Computed values

Bi2ScFeO6 (R3), 2 + 2 superlattice
functional: DFT-LDA
largest spin moment on one atom: 4.085 μB